Calculations on the reaction SiH2(g) + Cl* → SiH2Cl* (insertion in a surface bond) at a surface Si atom that is rebonded to a step on Cl-covered Si(001)-2×1 with rebonded SB steps (4.73 nm² cell) with transition-state theory on HSE06-D3(BJ)//r²SCAN+rVV10 with a ωB97M-V cluster correction (remark: not checked against measurements; a higher saddle may lie on the way) yield a log10 of the rate constant of crossing the barrier in s⁻¹ (from the adsorbed state, 400 °C) of 5.1, a log10 of the rate constant of crossing the barrier in s⁻¹ (from the adsorbed state, 600 °C) of 7.0, a log10 of the rate constant of crossing the barrier in s⁻¹ (from the adsorbed state, 800 °C) of 8.1 and a log10 of the rate constant of crossing the barrier in s⁻¹ (from the adsorbed state, 1000 °C) of 8.9.
With LAK + Boltzmann transport with a constant mean free path, we obtain for Nb7Ru6B8 (P6/m) (r2SCAN structure) (remark: the same calculation in r2SCAN missed its lab check; so anisotropic that a polycrystal's value can lie far from the mean) an apparent carrier density from the size of the mean Hall coefficient at 295 K of 2.62 ×10²² cm⁻³ and a Hall mobility at 295 K per nm of mean free path of 1.00 cm²/(V s).
With RPBE//rev-vdW-DF2, we obtain for SiH3SiH on the Si-terminated (110) surface of Mo3Si (remark: the same calculation in rev-vdW-DF2 missed its lab check; an adsorbate has partly split) a formation energy (against SiH4(g) and H2(g)) of -1.01 eV.
Calculations on a surface O atom (bonded to Hf, and to Hf of the adsorbate; 0.3 Å above the adsorbate-free surface's top heavy atom) beside the adsorbed product of the step O-H* + O-Hf(NEt2)3* → (O)2Hf(NEt2)2* + HNEt2 (earlier: Hf(NEt2)4 binds at O-H and loses NEt2 as HNEt2) on (-111)-oriented monoclinic HfO2 after surface hydroxylation (2.3 × 10¹⁴ terminal and 2.3 × 10¹⁴ bridging OH groups/cm²) (adsorption density 0.76 nm⁻²) with PBEsol ΔSCF on r²SCAN+rVV10 geometries (remark: its lab check passed, but had no case like this; the product may have lower forms) yield a core-level O 1s binding energy (from the vacuum level of the adsorbate-free surface, calibrated to one measured line) of 534.21 eV and a core-level O 1s binding-energy shift (relative to the substrate's own line) of -1.13 eV.
Calculations on a parallel bilayer of ZrSe2 on GaSe in AbbA CaB stacking (sites lettered from the bottom, anions in capitals, strained to a common lattice) with rev-vdW-DF2 (remark: not checked against measurements) yield a valence band maximum relative to the vacuum above of -5.767 eV and a conduction band minimum relative to the vacuum above of -5.348 eV.
Calculations on a Ga atom (bonded to 6 O; 3.28 Å from the defect) at an O vacancy holding two H (charge 0; as two H on metals; the missing O was bonded to 3 Ga; nearest metals Ga at 1.8 Å, Ga at 1.8 Å, Ga at 2.5 Å, Ga at 3.1 Å and Ga at 3.5 Å) in amorphous Ga2O3 with HSE06 on r²SCAN geometries (remark: such values missed their lab check; a learned potential made the glass) yield a quadrupole coupling C_Q of ⁷¹Ga of 9.6 MHz.
With HSE, we obtain for an adatom of Ni on free-standing monolayer 2H-WS2 (remark: not checked against measurements) a binding energy of the free neutral atom to the sheet (positive if bound) of 1.66 eV.
With binary-encounter-Bethe (BEB) theory on Hartree-Fock orbitals with an ωB97M-V threshold, we obtain for gaseous (CF3)2CHOH (name: hexafluoroisopropanol) (remark: not checked against measurements) a total electron-impact ionization cross section at 15 eV of 0.148 Å², a total electron-impact ionization cross section at 20 eV of 0.817 Å², a total electron-impact ionization cross section at 30 eV of 3.97 Å², a total electron-impact ionization cross section at 50 eV of 8.17 Å², a total electron-impact ionization cross section at 70 eV of 10.1 Å² and a total electron-impact ionization cross section at 100 eV of 11.2 Å².
Calculations on a missing O atom near the interface of noncrystalline Al2O3 with the β-Ga2O3(-201) surface (3.1 Å into the amorphous Al2O3 from interface 1, total charge +1, reaction: H in the O vacancy → the vacancy + H on a nearby anion) with r²SCAN + transition-state theory with a kT/h prefactor (remark: one path at one site in one model; the reactants have a lower arrangement; not checked against measurements) yield a log10 of the zero-point-corrected forward rate per second (at 125 °C) of -26.1 and a log10 of the zero-point-corrected forward rate per second (at 400 °C) of -9.9.
With r²SCAN, we obtain for a complex of a N dopant on an O site and a Zr dopant on a Si site (N_O–Zr_Si) in α-quartz silicon(IV) oxide (P3221, No. 154) (charge +2, C1 symmetry, atom: the defect's N, with 1 O, 1 Si and 1 Zr as neighbours) a single-atom (Einstein) wavenumber (stiffest axis, with all other atoms held) of 1039 cm-1, a single-atom (Einstein) wavenumber (middle axis, with all other atoms held) of 619 cm-1 and a single-atom (Einstein) wavenumber (softest axis, with all other atoms held) of 346 cm-1.
Calculations on tetragonal (P42/nmc) ZrO2 with Sr on 6.25% of the cation sites and compensating vacancies on 3.12% of the O sites (clamped to the polar phase's (001) plane at -2% biaxial strain, in its own lowest orientation, one quasi-random Zr30Sr2O62 cell) with DFT-LDA (remark: not checked against measurements) yield a shortest edge of the pseudocubic cell of 4.921 Å, a middle edge of the pseudocubic cell of 5.108 Å and a longest edge of the pseudocubic cell of 5.129 Å.
Calculations on Al_Hf–V_O complex at the 180° (100) domain wall in orthorhombic Pca2_1 HfO2 (with the tetragonal pattern reversed and the polar layers in register, charge +1, defect at (0, 0, 0) and (0.25, -0.25, -0.25) of the non-polar parent's cell, 3-fold O site, one defect per 51 Å² of wall) with r²SCAN on r²SCAN+rVV10 geometries (remark: not checked against measurements; the defect partly reverses its neighbours; the defect changes its form as the wall passes; uncorrected for its images' field, which can attract the wall) yield a size of its energy difference between the two domains of 0.663 eV.
Calculations on *CH3OH → *CH3O + *H over Ru(0001) with harmonic transition-state theory on RPBE//rev-vdW-DF2 yield a log10 of the forward rate constant in s⁻¹ (200 °C) of 6.0, a log10 of the forward rate constant in s⁻¹ (300 °C) of 7.2, a log10 of the forward rate constant in s⁻¹ (400 °C) of 8.0, a log10 of the backward rate constant in s⁻¹ (300 °C, per site at unit coverages) of 2.9 and a log10 of the reaction probability per collision from the gas (300 °C) of -8.3.
Calculations on perovskite SrHfO3 (stress-free, space group Pnma, pseudocubic axes a ≤ b ≤ c) with PBEsol on r²SCAN+rVV10 geometries (remark: not checked against measurements) yield a mean Born effective charge of Sr along a of 2.47 e, a mean Born effective charge of Sr along b of 2.52 e, a mean Born effective charge of Sr along c of 2.52 e, a mean Born effective charge of Hf along a of 5.73 e, a mean Born effective charge of Hf along b of 5.71 e and a mean Born effective charge of Hf along c of 5.71 e.
Calculations on vacancy-mediated migration of Ru in columbium carbide (Fm-3m, No. 225) (occupying the C lattice site, associated with a missing C atom) with r²SCAN (remark: this method missed its lab check) yield an activation energy of diffusion at a fixed vacancy concentration of 2.45 eV.
Calculations on the etch step (*Ge)(*GeH)2GeH + H2O(g) → (*GeH)2GeH(OH) + *GeH (H2O breaking the Ge-Ge back bond) on Ge(110), with one H on each top Ge atom (1.36 nm² cell) with HSE06-D3(BJ)//r²SCAN+rVV10 with a ωB97M-V cluster correction (remark: r2SCAN+rVV10 missed its lab check on barriers; a higher saddle may lie on the way; the saddle covers only a later part of the step) yield an activation barrier (from the adsorbed state) of 1.63 eV, a transition-state energy (relative to the separated reactants) of 1.50 eV and an overall barrier (largest rise from any state to a later one) of 1.63 eV.
Calculations on gaseous YEtCl2⁻ (doublet, rearranged, anion of: dichloro(ethyl)yttrium) with ωB97X-D3(BJ) yield a shortest Y-C distance of 2.357 Å and a shortest Y-Cl distance of 2.519 Å.
With binary-encounter-Bethe (BEB) theory on Hartree-Fock orbitals with an ωB97M-V threshold, we obtain for gaseous NbCl5(PH3) (name: pentachloro(phosphine)niobium) (remark: not checked against measurements; Hartree-Fock's electronic state may differ from DFT's) a total electron-impact ionization cross section at 100 eV of 22.1 Å², a total electron-impact ionization cross section at 200 eV of 17.2 Å², a total electron-impact ionization cross section at 500 eV of 9.90 Å² and a total electron-impact ionization cross section at 1000 eV of 5.95 Å².
Calculations on Hf0.5Zr0.5O2:Ca (Pca2₁, 3.12% cation-site substitution, 1.56% of O sites vacant for charge balance) ((001) layer under equibiaxial strain of +1%, one Zr16Hf15CaO63 special quasi-random cell, domain-wall-free switching with interchange of spacer and polar sublayers) with r²SCAN (remark: the same calculation in r2SCAN+rVV10 missed its lab check; real films switch at far lower fields) yield an intrinsic coercive field from the path's steepest slope (forward) of 22.6 MV/cm and an intrinsic coercive field from the path's steepest slope (backward) of 20.6 MV/cm.
Calculations on the model's 6 O atoms bonded to four Al in the amorphous Al2O3 in a stack of amorphous Al2O3 between Ru(0001) electrodes with PBEsol on r²SCAN geometries (remark: atoms' shifts narrowly missed their lab check; one small model of the interface; the stack has a lower, rebuilt form; the shift's zero is unsure by a few tenths of an eV) yield a mean initial-state O 1s binding-energy shift (relative to the mean line 3 to 5.5 Å from the metal in the amorphous Al2O3) of 0.21 eV, a lowest initial-state O 1s binding-energy shift (relative to the mean line 3 to 5.5 Å from the metal in the amorphous Al2O3) of -0.05 eV and a highest initial-state O 1s binding-energy shift (relative to the mean line 3 to 5.5 Å from the metal in the amorphous Al2O3) of 0.47 eV.
With r²SCAN ΔSCF, we obtain for an O atom (of a hydroxyl; neighbours Zn at 1.93 Å (which has 4 O), In at 2.25 Å (5 O), In at 2.33 Å (4 O); H at 0.973 Å; 0.97 Å from the defect) at interstitial H (charge -1; as a hydroxyl; nearest metals Zn at 2.4 Å, Ga at 2.6 Å, In at 2.6 Å, In at 2.9 Å and Zn at 3.2 Å) in InGaZnO4 in the amorphous state (remark: a learned potential made the glass; it may ionize in a larger cell; metals trap two of the electrons, and in HSE06 such forms are almost never as stable as charge +1; includes a lasting rearrangement of the glass; without the cell's charged background, about 0.2 eV higher per unit of positive charge) a core-level O 1s binding-energy shift (relative to its element's mean in the defect-free film) of 1.18 eV.
Calculations on CH3CH2CH2* → CH3CHCH2* + H* on Al/Sc-terminated Al3Sc(111) with harmonic transition-state theory on rev-vdW-DF2 (remark: this method missed its lab check on barriers) yield a log10 of the forward rate constant in s⁻¹ (200 °C) of 7.0, a log10 of the forward rate constant in s⁻¹ (300 °C) of 8.2, a log10 of the forward rate constant in s⁻¹ (400 °C) of 9.0 and a log10 of the backward rate constant in s⁻¹ (300 °C, per site at unit coverages) of 8.0.
With PBE0-D3(BJ)/SMD//B3LYP-D4, we obtain for the breaking of the Sc-N bond in a cluster model of ScN, Sc(OH)2(H2O)-NHSc(OH)2(H2O), on reaction with H3PO4 in the aqueous phase (explicit solvation by 3 further H2O, 1 mol dm⁻³ etchant, mechanism in which the metal first coordinates the new ligand) (remark: this method missed its lab check; includes the metal's uptake of water; the metal may hold too few waters; forms with a further bridge, which can be much lower, were left out) a Gibbs energy of the reactant complex relative to the separated reactants (25 °C) of -99.1 kJ/mol, a Gibbs energy of the first transition state relative to the separated reactants (Sc-O forms, 25 °C) of -90.5 kJ/mol, a Gibbs energy of the first intermediate relative to the separated reactants (with the bond whole and a new group other than water on the metal, 25 °C) of -124.5 kJ/mol, a Gibbs energy of the second transition state relative to the separated reactants (Sc-O forms, 25 °C) of -99.5 kJ/mol, a Gibbs energy of the second intermediate relative to the separated reactants (with the bond whole and a new group other than water on the metal, 25 °C) of -132.5 kJ/mol and a Gibbs energy of the product complex relative to the separated reactants (25 °C) of -182.2 kJ/mol.
Calculations on a complex of a C dopant on an O site and a C dopant on an O site (C_O–C_O) in ordered Hf0.5Zr0.5O2 (Pc, No. 7) (polar orthorhombic phase, Hf and Zr in alternate (001) planes, charge 0, on the O site with 2 Hf at 2.12 to 2.24 Å and 2 Zr at 2.15 to 2.26 Å and the O site with 2 Hf at 2.13 to 2.25 Å and 2 Zr at 2.13 to 2.26 Å, atom: Zr with 5 O at 2.05 to 2.28 Å and 2 C at 2.18 to 2.19 Å, 2.2 Å from the defect) with r²SCAN yield a Bader charge of Zr (ground state) of 2.44 e and a change in the Bader charge of Zr (from the perfect crystal) of -0.23 e.
With transition-state theory on rev-vdW-DF2//r²SCAN+rVV10, we obtain for the reaction GeH4(g) → GeH3* + H* (dissociative adsorption) at the two atoms of one dimer (bare Si and bare Si) on clean Si(001)-2×1, with one Ga atom in the nearest like top site that isn't bonded to the site (2.36 nm² cell) (remark: r2SCAN+rVV10 missed its lab check on barriers) a log10 of the rate of crossing the barrier in s⁻¹ (from the gas at 1 Torr, per free site, 400 °C) of 2.2, a log10 of the rate of crossing the barrier in s⁻¹ (from the gas at 1 Torr, per free site, 600 °C) of 2.4, a log10 of the rate of crossing the barrier in s⁻¹ (from the gas at 1 Torr, per free site, 800 °C) of 2.6, a log10 of the rate of crossing the barrier in s⁻¹ (from the gas at 1 Torr, per free site, 1000 °C) of 2.7, a log10 of the rate constant of crossing the barrier in s⁻¹ (from the adsorbed state, 400 °C) of 8.4 and a log10 of the rate constant of crossing the barrier in s⁻¹ (from the adsorbed state, 600 °C) of 9.1.
Calculations on a Br atom (bonded to H, and to Al of the surface) of intact adsorbed HBr on clean AlN(10-10) slab (adsorption density 1.08 nm⁻²) with HSE06 ΔSCF on r²SCAN+rVV10 geometries (remark: not checked against measurements; at best metastable, as a reacted form is lower) yield a core-level Br 3d5/2 binding-energy shift (relative to Br bonded to H in gaseous HBr) of -0.49 eV.
Calculations on Ru adatom on Ru(1 ML)/Ir(111), pseudomorphic with r²SCAN+rVV10 (remark: not checked against measurements; the added element's arrangement is assumed) yield a hopping diffusion barrier in the easiest direction of 0.485 eV.
With r²SCAN+rVV10, we obtain for CF2 on Ta-ended bare θ-TaN(0001) (adsorbed as the whole molecule, 1.12 per square nanometre) (remark: the surface is metastable, as it has a lower form; at best metastable, as a reacted form is lower in r2SCAN+rVV10) a net Bader charge on the adsorbate of -1.29 e and a work function change on adsorption of -0.09 eV.
With PBE0-D3(BJ), we obtain for the gas-phase reaction Rh(Me-amd)(CO)2 → Rh(Me-amd)(CO) + CO (Me-amd: N,N'-dimethylacetamidinate) (remark: not checked against measurements) a reaction enthalpy at 298 K of 225.5 kJ/mol and a reaction entropy at 298 K and 1 bar of 157 J/(mol K).
With r²SCAN on HSE06 geometries, we obtain for a F dopant on an O site (F_O) in cubic yttrium sesquioxide (Ia-3, No. 206) (0 charge state, S = 1/2, symmetry close to C1) (remark: this charge is never the stable one) a net spin on all the F atoms of 0.01 electrons, a net spin on all the O atoms of 0.37 electrons and a net spin on all the Y atoms of 0.62 electrons.
Calculations on an O atom (bonded to 3 In and 1 Ga; 3.94 Å from the defect) (the lower in coupling of 2 such) at an O vacancy holding two H (charge +2; as one H on metal and a hydroxyl; the missing O was bonded to 4 In; nearest metals In at 2.1 Å, In at 2.3 Å, In at 2.6 Å, In at 2.6 Å and In at 3.3 Å) in amorphous In-Ga-Zn oxide (In:Ga:Zn = 4:2:3) with r²SCAN (remark: such values missed their lab check; a learned potential made the glass) yield a quadrupole coupling C_Q of ¹⁷O of -1.85 MHz and a field-gradient asymmetry η of 0.44.
With r²SCAN, we obtain for V_O with NH added, near the amorphous HfO2/amorphous In3GaZn2O8 interface (distance from interface 1 into the amorphous In3GaZn2O8: 0.5 Å) (remark: one site in one model; this method missed its lab check) a N-H bond length (charge state 0) of 1.018 Å, a harmonic N-H stretch wavenumber (charge state 0) of 3444 cm-1, an anharmonic N-H stretch wavenumber (charge state 0) of 3286 cm-1, a harmonic N-D stretch wavenumber (charge state 0) of 2516 cm-1 and an anharmonic N-D stretch wavenumber (charge state 0) of 2432 cm-1.